Calculated properties

In3Cu2RhMg3 in P-62m was studied in r2SCAN meta-GGA, where its spectral width of the hyperbolic regime equals 0.00 eV and its mean interband ε″ (800–2500 nm) equals 67.

Within r2SCAN meta-GGA, AlCu3 in R-3m is found to have a spectral width of the hyperbolic regime of 0.00 eV and a mean interband ε″ (800–2500 nm) of 21.

Au2Cu2ZrMg2Sc in P-4m2 was studied in r2SCAN meta-GGA, where its spectral width of the hyperbolic regime equals 0.00 eV and its mean interband ε″ (800–2500 nm) equals 34.

Within r2SCAN meta-GGA, SnTiSe2 in R-3m is found to have a spectral width of the hyperbolic regime of 0.00 eV and a mean interband ε″ (800–2500 nm) of 25.

Within r2SCAN meta-GGA, Zn4Cu15Ge in P4/mmm is found to have a spectral width of the hyperbolic regime of 0.00 eV and a mean interband ε″ (800–2500 nm) of 21.

IrMg2Ca8 in C2/m was studied in r2SCAN meta-GGA, where its spectral width of the hyperbolic regime equals 0.00 eV and its mean interband ε″ (800–2500 nm) equals 30.

Within r2SCAN+rVV10, ZnCuTe2 in R3m is found to have a spectral width of the hyperbolic regime of 0.00 eV and a mean interband ε″ (800–2500 nm) of 12.

AlZr2Hf3 in Cmmm was studied in r2SCAN meta-GGA, where its spectral width of the hyperbolic regime equals 0.00 eV and its mean interband ε″ (800–2500 nm) equals 50.

Ga4Rh2Ca3 in C2/m was studied in r2SCAN meta-GGA, where its spectral width of the hyperbolic regime equals 0.00 eV and its mean interband ε″ (800–2500 nm) equals 35.

GaMg3Ca4 in P4/mmm was studied in r2SCAN meta-GGA, where its spectral width of the hyperbolic regime equals 0.00 eV and its mean interband ε″ (800–2500 nm) equals 18.

Sr2Ni4InGe3 in P-4m2 was studied in r2SCAN meta-GGA, where its spectral width of the hyperbolic regime equals 0.00 eV and its mean interband ε″ (800–2500 nm) equals 34.

Within r2SCAN meta-GGA, BaSrZn in I4mm is found to have a spectral width of the hyperbolic regime of 0.00 eV and a mean interband ε″ (800–2500 nm) of 29.